Simulation summary

With vdW-DF3-opt2, we obtain for PTeI [P6_3mc] a magnetization M of 0.00 μB/atom. Calculations on potassium hexafluoronickelate(IV) [Fm-3m] with r²SCAN+U yield a magnetization M of 0.00 μB/atom. With r²SCAN+rVV10, we obtain for Be2Al2SnO7 [R32] an E_form of -2.67 eV per atom. With r²SCAN+D4, we obtain for titanium(III) oxychloride [Pmmn] a magnetization M of 0.00 μB/atom. With VASP (PBEsol with hybrid band edges), we obtain for WSe2:Nb (N_Nb = 10^20.64 cm⁻³, T_growth = 1100 °C, anion share = 0.7) a log10 of the free hole concentration p in cm⁻³ of 20.64, an acceptor depth of 0.139 eV and a dopant supersaturation of -0.146 eV. With r²SCAN+rVV10, we obtain for MgCdSiSe4 [I-4] an E_form of -0.82 eV per atom. With r²SCAN+rVV10, with faces that a learned potential relaxed and DFT didn't, we obtain for ordered CdTe0.25S0.75 [P-43m] an energy of formation of a 5 nm nanocrystal based on surface slabs optimised with an ML potential instead of DFT of -0.578 eV per atom. With DFT-r2SCAN, we obtain for NiAuSb2 [P-3m1] a magnetization M of 0.00 μB/atom.